First-principles data

[LAK on r²SCAN geometries] a-InGaZnO (In:Ga:Zn = 4:2:3), O atom (bonded to 1 In and 3 Zn; 3.33 Å from the defect) at an O vacancy holding one H (charge -1; as H on metal; the missing O was bonded to 1 In, 1 Ga and 1 Zn; nearest metals Ga at 1.8 Å, Zn at 2.5 Å, In at 2.6 Å, Zn at 3.0 Å and In at 3.5 Å) (remark: such values missed their lab check; a learned potential made the glass; it may ionize in a larger cell; metals trap two of the electrons, and in HSE06 such forms are almost never as stable as charge +1): quadrupole coupling C_Q of ¹⁷O = 1.03 MHz
[ωB97X-D3(BJ)] the reactant complex of the gas-phase ligand exchange WH2Cp2 + BCl3 → WHCp2Cl + BHCl2, singlet: entropy at 298 K and 1 bar relative to the separated reactants = -158.7 J/(mol K), W-B distance (additional bond between the two reactants) = 3.08 Å, W-B Mayer bond order (additional bond between the two reactants) = 0.18, total Hirshfeld charge on the first reactant's atoms = 0.40 e
[r²SCAN+rVV10] a 4-atom Ni cluster on θ-TaN(0001), with a full layer of NH in the places of the next N, unreacted with the surface (remark: this method missed its lab check; rests on an intact structure that is metastable against reacting with the surface; the program warned about an electronic state; the slab's magnetism may be an artefact; the flat form may be barely stable, or a saddle; an idealized termination): energy of the heaped or upright form less the flat-lying form = -0.31 eV
[LAK ΔSCF on r²SCAN geometries] orthorhombic Hf0.5Zr0.5O2 sandwiched between two TiN(111) electrodes, Zr atom (bonded to 5 O at 2.17 to 2.34 Å; bonded to the added O; 2.5 Å into the orthorhombic Hf0.5Zr0.5O2 from the electrode's outer plane that the polarization points towards) at interstitial O (1.4 Å outside the electrode's outer plane that the polarization points towards) in a stack (remark: atoms' shifts narrowly missed their lab check; one small model of the interface; the stack's own moments are left out; the oxide's binding energies are probably too high): difference of the Zr 3d binding energy from that of gaseous ZrF4 (the solid's counted from the Fermi level, and the gas's from the vacuum level) = -11.06 eV
[r²SCAN ΔSCF on r²SCAN+rVV10 geometries] clean (10-10)-oriented AlN surface, C atom (bonded to O and Co, and to N of the surface) of intact adsorbed CoCp(CO)2, areal coverage of 1.08 per square nanometer (remark: not checked against measurements; less sure, as electrons probably drifted into a level that the hole pulls down): core-level C 1s binding-energy shift (relative to C bonded to O and Co in gaseous CoCp(CO)2) = -0.72 eV, final-state (screening) part of the C 1s shift (relative to C bonded to O and Co in gaseous CoCp(CO)2) = -1.79 eV
[DD-PBE0 on HSE06 geometries] antiferrodistortive SrTiO3, Tc_Ti, charge +2, spin 1/2, about C1 symmetry, nucleus: O with 1 Tc at 1.88 Å, 1 Ti at 2.10 Å and 2 Sr at 2.75 to 2.76 Å, 1.88 Å from the atom with the most spin (remark: some of the distortion may be the host's own; the sign means little, as η is near 1): quadrupole coupling eQVzz/h of ¹⁷O = -2.68 MHz
[DFT-r2SCAN] Ru (P6_3/mmc), interstitial H paired with W substituting for Ru, supercell size: 96 sites (remark: not checked against measurements; only an order of magnitude, with no vibrational entropy): log10 of the equilibrium pairing constant (the pairs' concentration over the product of the lone atoms', all per host atom, in dilute solution at 100 °C) = 1.5, log10 of the equilibrium pairing constant (the pairs' concentration over the product of the lone atoms', all per host atom, in dilute solution at 400 °C) = 1.4
[RPBE//rev-vdW-DF2] CH3CNCH3(ads) → CH3N(ads) + CH3C(ads) on NiAl(100) with Al termination: activation barrier from the adsorbed reactant = 0.85 eV